Computed values

Within HISS, a Hf substitutional on Mo (Hf_Mo) in wolframite-type nickel molybdate (1 in every 4 substituted) (remark: not the ground state) is found to have a calculated energy separation between the highest filled and lowest empty states of 0.727 eV, a total spin moment ms of the cell of 6 μB and a maximum site-projected spin moment of 1.704 μB.

Within SCAN+rVV10, a neutral vacant In site (Va_In) (site 4 of 6) in Ga2In6Te3Se5 (space group P3m1) (48-atom host supercell) is found to have a calculated energy separation between the highest filled and lowest empty states of 0.000 eV.

Within r2SCAN+D3(BJ)-ATM, a Cd substitutional on Li (Cd_Li) in AlLaLi2O4 (space group I-42m) (1 in every 8 substituted) is found to have a calculated energy separation between the highest filled and lowest empty states of 0.034 eV.

juangodoyite CuNa2C2O6 was studied in HSE12s, where its calculated energy separation between the highest filled and lowest empty states equals 5.132 eV and its maximum site-projected spin moment equals 0.811 μB.

Within HSE06, a Pb substitutional on Sb (Pb_Sb) in CdSb2 (space group I4_122) (1 in every 16 substituted) is found to have a calculated energy separation between the highest filled and lowest empty states of 0.000 eV.

Within HISS, a neutral vacant Ge site (Va_Ge) in Lu2Ge2O7 (lutetium pyrogermanate) (space group C2/m) (33-atom host supercell) is found to have a calculated energy separation between the highest filled and lowest empty states of 4.255 eV, a total spin moment ms of the cell of 4 μB and a maximum site-projected spin moment of 0.901 μB.

A Cl substitutional on Te (Cl_Te) (next to 2 Ba, 1 Ca and 3 Sr) in CaSr2BaTe4 (space group P2/m) (1 in every 16 substituted) was studied in HSE06, where its calculated energy separation between the highest filled and lowest empty states equals 0.000 eV.

Within HSE06, a P substitutional on C (P_C) (next to 1 H) in ZnC4H2O4 (space group C2/c) (doped with 4.17% phosphorus) is found to have a calculated energy separation between the highest filled and lowest empty states of 2.259 eV, a total spin moment ms of the cell of 1 μB and a maximum site-projected spin moment of 0.155 μB.

Within LDA, a Ge substitutional on In (Ge_In) in SnIn2MgAs4 (space group I-42m) (1 in every 10 substituted) is found to have a calculated energy separation between the highest filled and lowest empty states of 0.000 eV.

An Al substitutional on Co (Al_Co) in CoLaC2 (space group P4_1) (doped with 25% aluminum) was studied in r2SCAN, where its calculated energy separation between the highest filled and lowest empty states equals 0.000 eV.

A neutral Ga interstitial in In4Ga3Sb7 (space group I-4m2) (28-atom cell) was studied in SCAN+rVV10, where its calculated energy separation between the highest filled and lowest empty states equals 0.000 eV.

Within HSE06, a S substitutional on F (S_F) in RhNaFr2F6 (space group Fm-3m) (1 in every 18 substituted) is found to have a calculated energy separation between the highest filled and lowest empty states of 0.000 eV.

Within r2SCAN, a Ni substitutional on Ag (Ni_Ag) in Ag3Na2KP2 (space group R-3m) (1 in every 12 substituted) is found to have a calculated energy separation between the highest filled and lowest empty states of 0.142 eV.

Within HSE06, Ir substituting for Ta (site 1 of 2) in BiTaO4 (space group P-1) (1 in 4) is found to have a calculated energy separation between the highest filled and lowest empty states of 1.567 eV, a total spin moment ms of the cell of 2 μB and a maximum site-projected spin moment of 0.850 μB.

Within r2SCAN+rVV10, Pt substituting for Sb in SnSb2Te4 (space group R-3m) (12.5% Pt) is found to have a calculated energy separation between the highest filled and lowest empty states of 0.000 eV.

An O substitutional on F (O_F) (site 3 of 3) in GaSrF5 (space group C2/c) (1 in every 20 substituted) was studied in DD-RSH-CAM, where its calculated energy separation between the highest filled and lowest empty states equals 9.456 eV, its total spin moment ms of the cell equals 1 μB and its maximum site-projected spin moment equals 0.857 μB.

A Bi substitutional on Sb (Bi_Sb) (site 2 of 2) in Ga3PAsSb (space group Cm) (doped with 8.33% bismuth) was studied in MS0, where its calculated energy separation between the highest filled and lowest empty states equals 0.000 eV.

Within mBJ, HgTe (mercury telluride) (space group F-43m) is found to have a calculated energy separation between the highest filled and lowest empty states of 0.000 eV.

Within HSE06, a Sn substitutional on In (Sn_In) (site 3 of 3) in AlIn3Cu4Se8 (space group P1) (1 in every 6 substituted) is found to have a calculated energy separation between the highest filled and lowest empty states of 0.000 eV.

Sb substituting for S (site 3 of 3) in Hg5ZnS3Se3 (space group P3m1) (1 in 9) was studied in HSE06, where its calculated energy separation between the highest filled and lowest empty states equals 0.000 eV.

A S substitutional on As (S_As) (site 3 of 4) in Al2InAs2Sb (space group P3m1) (1 in every 12 substituted) was studied in LDA, where its calculated energy separation between the highest filled and lowest empty states equals 0.000 eV.

Within LDA, a C substitutional on As (C_As) (site 2 of 2) in In4P2AsSb (space group Cm) (1 in every 6 substituted) is found to have a calculated energy separation between the highest filled and lowest empty states of 0.000 eV.

Si substituting for O in delafossite CuInO2 (space group R-3m) (1 in 26) was studied in LDA, where its calculated energy separation between the highest filled and lowest empty states equals 0.099 eV.

Zn7NbSe8 (space group P-4m2) (distant pair) was studied in r2SCAN, where its calculated energy separation between the highest filled and lowest empty states equals 0.000 eV.